Calculated properties

Task: estimate the r2SCAN molecular dynamics result for the recoil ejection of SiI from the surface of Si(100)(2×1) with H–Si–Si–H dimers after replacement of H by I to a coverage of 1.7 × 10¹⁴ atoms/cm² (kick along the outward normal to the group SiI as a whole, which has 3 Si-Si bonds to the surface and whose Si lies 2.28 Å below the highest atom, 1.18 nm² cell at 0 K) (remark: this method missed its lab check on differences between elements' cohesive energies; a weaker kick already tears the group apart; the threshold for a recoil of one of its atoms alone could be quite different).
Answer: threshold recoil energy (at which the Si leaves as Si) 30.4 eV

Task: estimate the r2SCAN molecular dynamics result for the recoil ejection of O from the surface of initially bare Cu(111), then modified (added O: 4.6 per nm²) (kick along the outward normal to the O atom, which has 3 O-Cu bonds to the surface and is outermost, 0.66 nm² cell at 0 K) (remark: this method missed its lab check on differences between elements' cohesive energies).
Answer: threshold recoil energy 5.00 eV and threshold recoil energy divided by the unrelaxed removal energy 1.05

Q: What does r2SCAN molecular dynamics give for the recoil ejection of NH2 from the surface of NH2/NH3 (3:1) on AlN(0001), one ligand per top Al atom (kick along the outward normal to the group NH2 as a whole, which has 1 N-Al bond to the surface and whose N lies 0.57 Å below the highest atom, 1.00 nm² cell at 0 K) (remark: not checked against measurements; the threshold for a recoil of one of its atoms alone could be quite different)?
A: The threshold recoil energy is 5.31 eV and the threshold recoil energy divided by the unrelaxed removal energy is 1.17.

Q: What does r2SCAN molecular dynamics give for the recoil ejection of O from the surface of initially bare Ge(100), with buckled dimers (p(2×2)), then modified (added O: 3.1 per nm²) (kick along the outward normal to the O atom, which has 2 O-Ge bonds to the surface and lies 0.13 Å below the highest atom, 1.28 nm² cell at 0 K) (remark: this method missed its lab check on differences between elements' cohesive energies)?
A: The threshold recoil energy is 7.76 eV and the threshold recoil energy divided by the unrelaxed removal energy is 1.13.